DFT results

formula & symmetry & case & theory & remark & result \\
\hline
3R-MoS$_2$ & R3m & -2% strain applied along the [1-100] axis & LDA & - & frequency of the lowest Γ-point optical mode (negative values denote imaginary frequencies) 295.3 1/cm \\
SrMg$_4$InPd$_2$ & Immm & - & SevenNet-0 (machine-learned potential) & - & E$_{form}$ -0.46 eV per atom \\
In$_2$AlP$_2$N & Cm & - & HSE & - & calculated E$_{gap}$ 0.89 eV \\
MgScAlO4 & Imma & - & HSE & - & calculated E$_{gap}$ 5.95 eV \\
TiW2C2 & Immm & - & BEEF-vdW & - & E$_{form}$ -0.32 eV per atom \\
Hf2TiSe3Te3 & P3m1 & +4.5% uniaxial strain along [11-20] & rVV10 & - & frequency of the lowest Γ-point optical mode (negative values denote imaginary frequencies) 17.58 1/cm \\
Bi$_2$O$_2$Se & I4/mmm & +3% (100) biaxial strain & LDA & doubtful: the gap is so narrow that the bands may be crossed or inverted & calculated E$_{gap}$ 0.04 eV \\
YPdZnGe$_2$ & I-4m2 & - & r2SCAN+SOC & - & atomic volume 18.0 Å^3/atom \\